Simulation summary

* InGaZnO4 in the amorphous state, In atom (bonded to 6 O; 3.66 Å from the defect) at interstitial H (charge -1; as H on metal; nearest metals Zn at 1.8 Å, In at 1.8 Å, In at 2.6 Å, In at 3.2 Å and Ga at 3.3 Å): r2SCAN (remark: such values missed their lab check, which had only other elements; a learned potential made the glass; usually not the lowest form at this charge; includes a lasting rearrangement of the glass) quadrupole coupling C_Q of ¹¹⁵In -319 MHz, field-gradient asymmetry η 0.54